{"compound": "gas-phase ion-pair formation e⁻ + SiHMe(OEt)2 → SiMe(OEt)2⁺ + H⁻ + e⁻", "method": "CCSD(T)//ωB97X-D3(BJ)", "remark": "not checked against measurements", "0 K thermochemical threshold energy [eV]": 9.11}
{"compound": "bilayer-stepped 4H-SiC(0001), otherwise H-saturated", "system": "reaction Si2H6(g) → SiH3* + SiH3* (dissociative adsorption; SiH3 goes to the C atom and SiH3 to the Si atom) at an atom of a step's edge and a top atom bonded to it (bare C and bare Si), lateral cell area of 2.62 nm²", "method": "r2SCAN+rVV10", "remark": "not checked against measurements", "adsorption energy before reaction (negative if bound) [eV]": -0.70, "E(product) − E(separated reactants) [eV]": -2.59}